First-principles data

HSE06 on r2SCAN geometries run on non-crystalline Ga-Zn oxide of metal composition Ga:Zn = 2:1, O atom (bonded to 2 Ga and 1 Zn; 2.35 Å from the defect) at an O vacancy holding two H (charge +2; as one H on metal and a hydroxyl; the missing O was bonded to 2 Ga and 1 Zn; nearest metals Zn at 1.7 Å, Ga at 1.8 Å, Ga at 3.1 Å, Ga at 3.3 Å and Ga at 3.3 Å) (remark: such values missed their lab check; a learned potential made the glass; includes a lasting rearrangement of the glass) finished: quadrupole coupling C_Q of ¹⁷O = -4.16 MHz
LAK on r2SCAN geometries run on non-crystalline Ga-Zn oxide of metal composition Ga:Zn = 1:2, O atom (bonded to 1 Ga and 2 Zn; 2.96 Å from the defect) at an O vacancy (charge 0; the missing O was bonded to 1 Ga and 3 Zn; nearest metals Zn at 1.7 Å, Zn at 1.8 Å, Zn at 1.9 Å, Ga at 3.0 Å and Zn at 3.2 Å) (remark: such values missed their lab check; a learned potential made the glass; includes a lasting rearrangement of the glass) finished: quadrupole coupling C_Q of ¹⁷O = 4.60 MHz
HSE06 on r2SCAN geometries run on non-crystalline In-Ga oxide of metal composition In:Ga = 1:5, O atom (bonded to 2 In and 1 Ga at 1.98 to 2.12 Å), non-defective cell, melt-quench realization 7 (remark: such values missed their lab check; a learned potential made the glass) finished: quadrupole coupling C_Q of ¹⁷O = 4.47 MHz
HSE06 on r2SCAN geometries run on amorphous In-Ga-Zn oxide (In:Ga:Zn = 4:1:1), O atom (bonded to 4 In; 3.61 Å from the defect) at an O vacancy holding one H (charge -1; as H on metal; the missing O was bonded to 4 In; nearest metals In at 1.9 Å, In at 1.9 Å, In at 2.2 Å, In at 2.7 Å and In at 3.9 Å) (remark: such values missed their lab check; a learned potential made the glass; it may ionize in a larger cell; metals trap two of the electrons, and in HSE06 such forms are almost never as stable as charge +1) finished: quadrupole coupling C_Q of ¹⁷O = 1.85 MHz
LAK on r2SCAN geometries run on amorphous 1:4:1 indium-gallium-zinc oxide, O atom (bonded to 3 In and 1 Ga; 3.34 Å from the defect) at an O vacancy holding two H (charge +2; as one H on metal and a hydroxyl; the missing O was bonded to 2 Ga and 1 Zn; nearest metals Ga at 1.8 Å, Ga at 1.9 Å, Zn at 2.6 Å, Ga at 2.9 Å and Ga at 3.7 Å) (remark: such values missed their lab check; a learned potential made the glass) finished: quadrupole coupling C_Q of ¹⁷O = -2.39 MHz
HSE06 on r2SCAN geometries run on non-crystalline In-Zn oxide of metal composition In:Zn = 5:1, O atom (bonded to 4 In at 2.09 to 2.26 Å), non-defective cell, melt-quench realization 5 (remark: such values missed their lab check; a learned potential made the glass; the sign means little, as η is near 1) finished: quadrupole coupling C_Q of ¹⁷O = 1.93 MHz
DFT (r2SCAN) run on non-crystalline In-Ga oxide of metal composition In:Ga = 1:2, O atom (neighbours Ga at 1.82 Å (which has 4 O), Ga at 1.84 Å (4 O); 3.78 Å from the defect) at an O vacancy (charge 0; the missing O was bonded to 2 In and 1 Ga; nearest metals In at 1.6 Å, Ga at 1.8 Å, In at 2.7 Å, Ga at 3.0 Å and Ga at 3.3 Å) (remark: such values missed their lab check; a learned potential made the glass) finished: quadrupole coupling C_Q of ¹⁷O = 4.18 MHz, field-gradient asymmetry η = 0.86
DFT (r2SCAN) run on amorphous 2:3:1 indium-gallium-zinc oxide, O atom (bonded to 1 In and 2 Ga; 2.85 Å from the defect) at an O vacancy with one H 2.5 Å away (charge -1; as H on metal; the missing O was bonded to 2 Ga and 1 Zn; the metals nearest to the vacant site are Ga at 1.4 Å, Zn at 1.6 Å, Ga at 2.9 Å, Ga at 3.4 Å and Zn at 3.4 Å) (remark: such values missed their lab check; a learned potential made the glass; metals trap two of the electrons, and in HSE06 such forms are almost never as stable as charge +1) finished: quadrupole coupling C_Q of ¹⁷O = 3.77 MHz, field-gradient asymmetry η = 0.32
DFT (r2SCAN) run on amorphous 1:2:1 indium-gallium-zinc oxide, O atom (bonded to 2 Ga and 2 Zn at 1.93 to 2.15 Å), non-defective cell, melt-quench realization 7 (remark: such values missed their lab check; a learned potential made the glass) finished: quadrupole coupling C_Q of ¹⁷O = -4.20 MHz, field-gradient asymmetry η = 0.21
LAK on r2SCAN geometries run on amorphous In-Zn oxide (In:Zn = 2:1), O atom (bonded to 2 In and 2 Zn; 3.04 Å from the defect) at an O vacancy (charge +2; the missing O was bonded to 3 In; nearest metals In at 2.3 Å, In at 2.7 Å, In at 2.8 Å, Zn at 2.9 Å and Zn at 3.0 Å) (remark: such values missed their lab check; a learned potential made the glass; includes a lasting rearrangement of the glass) finished: quadrupole coupling C_Q of ¹⁷O = 3.50 MHz
DFT (r2SCAN) run on non-crystalline In-Zn oxide of metal composition In:Zn = 1:3, O atom (bonded to 4 Zn; 3.26 Å from the defect) at an O vacancy with one H 3.0 Å away (charge -1; as H on metal; the missing O was bonded to 1 In and 3 Zn; the metals nearest to the vacant site are Zn at 1.4 Å, Zn at 1.5 Å, In at 2.1 Å, Zn at 2.5 Å and Zn at 3.2 Å) (remark: such values missed their lab check; a learned potential made the glass; it may ionize in a larger cell; metals trap two of the electrons, and in HSE06 such forms are almost never as stable as charge +1) finished: quadrupole coupling C_Q of ¹⁷O = -1.94 MHz, field-gradient asymmetry η = 0.36
DFT (r2SCAN) run on amorphous In-Ga oxide (In:Ga = 3:1), O atom (bonded to 3 In and 1 Ga; 2.39 Å from the defect) at an O vacancy (charge +2; the missing O was bonded to 2 In and 2 Ga; nearest metals Ga at 2.2 Å, Ga at 2.3 Å, In at 2.3 Å, In at 2.4 Å and Ga at 3.6 Å) (remark: such values missed their lab check; a learned potential made the glass) finished: quadrupole coupling C_Q of ¹⁷O = 4.10 MHz, field-gradient asymmetry η = 0.42
DFT (r2SCAN) run on amorphous In-Ga-Zn oxide (In:Ga:Zn = 1:1:4), O atom (bonded to 1 In and 3 Zn; 3.57 Å from the defect) at interstitial H (charge +1; as a hydroxyl; nearest metals Zn at 2.3 Å, Ga at 2.6 Å, Ga at 2.7 Å, In at 2.9 Å and Zn at 2.9 Å) (remark: such values missed their lab check; a learned potential made the glass; the sign means little, as η is near 1) finished: quadrupole coupling C_Q of ¹⁷O = 2.80 MHz, field-gradient asymmetry η = 0.98
DFT (r2SCAN) run on amorphous Ga-Zn oxide (Ga:Zn = 1:1), O atom (bonded to 1 Ga and 3 Zn at 1.87 to 2.13 Å), defect-free, quenched sample 5 (remark: such values missed their lab check; a learned potential made the glass) finished: quadrupole coupling C_Q of ¹⁷O = -3.79 MHz, field-gradient asymmetry η = 0.89
LAK on r2SCAN geometries run on non-crystalline In-Ga oxide of metal composition In:Ga = 1:1, O atom (bonded to 3 In; 2.53 Å from the defect) at an O vacancy holding two H (charge 0; as two H on metals; the missing O was bonded to 3 Ga; nearest metals Ga at 1.6 Å, Ga at 2.1 Å, Ga at 2.4 Å, In at 3.3 Å and Ga at 3.4 Å) (remark: such values missed their lab check; a learned potential made the glass; includes a lasting rearrangement of the glass) finished: quadrupole coupling C_Q of ¹⁷O = 4.77 MHz
HSE06 on r2SCAN geometries run on amorphous 3:2:1 indium-gallium-zinc oxide, O atom (bonded to 2 In and 1 Ga; to 3 In and 1 Ga without the defect; 2.12 Å from the defect) at an O vacancy (charge +2; the missing O was bonded to 2 In, 1 Ga and 1 Zn; nearest metals In at 2.4 Å, In at 2.5 Å, Ga at 2.6 Å, Zn at 2.9 Å and Zn at 3.0 Å) (remark: such values missed their lab check; a learned potential made the glass) finished: quadrupole coupling C_Q of ¹⁷O = 5.90 MHz
DFT (r2SCAN) run on amorphous In-Ga-Zn oxide (In:Ga:Zn = 1:3:2), O atom (bonded to 1 In, 1 Ga and 1 Zn at 1.83 to 2.17 Å), defect-free, quenched sample 6 (remark: such values missed their lab check; a learned potential made the glass) finished: quadrupole coupling C_Q of ¹⁷O = 5.34 MHz, field-gradient asymmetry η = 0.22
DFT (r2SCAN) run on amorphous In-Ga-Zn oxide (In:Ga:Zn = 2:1:3), O atom (bonded to 3 In at 2.05 to 2.10 Å), defect-free, quenched sample 7 (remark: such values missed their lab check; a learned potential made the glass) finished: quadrupole coupling C_Q of ¹⁷O = 5.54 MHz, field-gradient asymmetry η = 0.23
DFT (r2SCAN) run on non-crystalline In-Zn oxide of metal composition In:Zn = 1:2, O atom (bonded to 2 In and 2 Zn at 1.91 to 2.19 Å), non-defective cell, melt-quench realization 3 (remark: such values missed their lab check; a learned potential made the glass) finished: quadrupole coupling C_Q of ¹⁷O = 2.51 MHz, field-gradient asymmetry η = 0.24
LAK on r2SCAN geometries run on amorphous 5:1:3 indium-gallium-zinc oxide, O atom (bonded to 2 In and 2 Zn; to 3 In and 2 Zn without the defect; 2.63 Å from the defect) at an O vacancy holding one H (charge -1; as H on metal; the missing O was bonded to 3 In and 1 Zn; nearest metals In at 2.0 Å, In at 2.0 Å, Zn at 2.3 Å, In at 2.5 Å and In at 3.7 Å) (remark: such values missed their lab check; a learned potential made the glass; it may ionize in a larger cell; metals trap two of the electrons, and in HSE06 such forms are almost never as stable as charge +1) finished: quadrupole coupling C_Q of ¹⁷O = -1.67 MHz
HSE06 on r2SCAN geometries run on amorphous Ga-Zn oxide (Ga:Zn = 1:5), O atom (bonded to 1 Ga and 3 Zn; 3.15 Å from the defect) at an O vacancy (charge 0; the missing O was bonded to 4 Zn; nearest metals Zn at 1.6 Å, Zn at 1.7 Å, Zn at 1.9 Å, Zn at 2.4 Å and Zn at 3.1 Å) (remark: such values missed their lab check; a learned potential made the glass; the sign means little, as η is near 1) finished: quadrupole coupling C_Q of ¹⁷O = -2.57 MHz
DFT (r2SCAN) run on amorphous Ga-Zn oxide (Ga:Zn = 5:1), O atom (bonded to 2 Ga and 1 Zn; 3.36 Å from the defect) at interstitial H (charge +1; as a hydroxyl; nearest metals Ga at 2.3 Å, Zn at 2.3 Å, Ga at 2.7 Å, Ga at 3.0 Å and Ga at 3.6 Å) (remark: such values missed their lab check; a learned potential made the glass) finished: quadrupole coupling C_Q of ¹⁷O = 6.16 MHz, field-gradient asymmetry η = 0.59
LAK on r2SCAN geometries run on amorphous InGaZnO4 of low density (5.53 g/cm³), O atom (of a hydroxyl; neighbours Zn at 1.96 Å (which has 5 O), Ga at 2.10 Å (5 O), Zn at 2.40 Å (5 O); H at 0.973 Å; 0.97 Å from the defect) at interstitial H (charge +1; as a hydroxyl; nearest metals Zn at 2.4 Å, Ga at 2.7 Å, Zn at 2.8 Å, Ga at 2.8 Å and Zn at 2.9 Å) (remark: such values missed their lab check; a learned potential made the glass) finished: quadrupole coupling C_Q of ¹⁷O = -6.90 MHz, field-gradient asymmetry η = 0.70
LAK on r2SCAN geometries run on amorphous 3:1:1 indium-gallium-zinc oxide, O atom (bonded to 1 In and 2 Ga; 3.96 Å from the defect) at an O vacancy (charge 0; the missing O was bonded to 2 In and 1 Ga; nearest metals In at 1.6 Å, Ga at 1.7 Å, In at 2.2 Å, In at 3.1 Å and Zn at 3.5 Å) (remark: such values missed their lab check; a learned potential made the glass) finished: quadrupole coupling C_Q of ¹⁷O = 3.25 MHz
DFT (r2SCAN) run on non-crystalline In-Zn oxide of metal composition In:Zn = 1:1, O atom (bonded to 2 In and 3 Zn; 3.18 Å from the defect) at an O vacancy with one H 2.2 Å away (charge -1; as H on metal; the missing O was bonded to 2 In and 1 Zn; the metals nearest to the vacant site are In at 1.6 Å, In at 1.8 Å, Zn at 2.3 Å, In at 3.2 Å and In at 3.3 Å) (remark: such values missed their lab check; a learned potential made the glass; the structure isn't a minimum in HSE06; it may ionize in a larger cell; metals trap two of the electrons, and in HSE06 such forms are almost never as stable as charge +1) finished: quadrupole coupling C_Q of ¹⁷O = -1.95 MHz, field-gradient asymmetry η = 0.86
HSE06 on r2SCAN geometries run on Ga₂O₃ with an amorphous structure, O atom (bonded to 3 Ga; 2.88 Å from the defect) at interstitial H (charge -1; as a hydroxyl; nearest metals Ga at 2.5 Å, Ga at 2.6 Å, Ga at 2.9 Å, Ga at 3.2 Å and Ga at 3.2 Å) (remark: such values missed their lab check; a learned potential made the glass; it may ionize in a larger cell; metals trap two of the electrons) finished: quadrupole coupling C_Q of ¹⁷O = 5.09 MHz
DFT (r2SCAN) run on amorphous 1:3:6 indium-gallium-zinc oxide, O atom (bonded to 1 Ga and 3 Zn; 3.15 Å from the defect) at interstitial H (charge -1; as a hydroxyl; nearest metals Zn at 2.4 Å, Zn at 2.4 Å, Ga at 2.6 Å, In at 2.7 Å and Ga at 3.0 Å) (remark: such values missed their lab check; a learned potential made the glass; metals trap two of the electrons, and in HSE06 such forms are almost never as stable as charge +1; includes a lasting rearrangement of the glass) finished: quadrupole coupling C_Q of ¹⁷O = -3.24 MHz, field-gradient asymmetry η = 0.32
LAK on r2SCAN geometries run on amorphous 10:1:1 indium-gallium-zinc oxide, O atom (bonded to 4 In; 3.87 Å from the defect) at interstitial H (charge -1; as H on metal; nearest metals In at 1.7 Å, In at 2.0 Å, In at 3.1 Å, In at 3.5 Å and Ga at 3.7 Å) (remark: such values missed their lab check; a learned potential made the glass; usually not the lowest form at this charge) finished: quadrupole coupling C_Q of ¹⁷O = 3.38 MHz
DFT (r2SCAN) run on amorphous In-Ga-Zn oxide (In:Ga:Zn = 1:1:2), O atom (bonded to 1 In and 2 Zn at 1.89 to 2.13 Å), defect-free, quenched sample 8 (remark: such values missed their lab check; a learned potential made the glass) finished: quadrupole coupling C_Q of ¹⁷O = -2.79 MHz, field-gradient asymmetry η = 0.58
HSE06 on r2SCAN geometries run on amorphous In-Ga-Zn oxide (In:Ga:Zn = 3:1:2), O atom (bonded to 1 In, 1 Ga and 2 Zn; 3.29 Å from the defect) at an O vacancy with one H 4.0 Å away (charge -1; as H on metal; the missing O was bonded to 2 In and 2 Zn; the metals nearest to the vacant site are In at 1.3 Å, In at 1.7 Å, In at 2.8 Å, Zn at 3.8 Å and Ga at 3.8 Å) (remark: such values missed their lab check; a learned potential made the glass; metals trap two of the electrons, and in HSE06 such forms are almost never as stable as charge +1) finished: quadrupole coupling C_Q of ¹⁷O = 2.96 MHz
DFT (r2SCAN) run on amorphous 2:1:2 indium-gallium-zinc oxide, O atom (bonded to 3 In and 1 Ga; 3.62 Å from the defect) at an O vacancy (charge +2; the missing O was bonded to 2 In and 1 Ga; nearest metals Ga at 2.0 Å, In at 2.2 Å, In at 2.5 Å, Ga at 3.3 Å and Zn at 3.6 Å) (remark: such values missed their lab check; a learned potential made the glass; includes a lasting rearrangement of the glass) finished: quadrupole coupling C_Q of ¹⁷O = 2.49 MHz, field-gradient asymmetry η = 0.85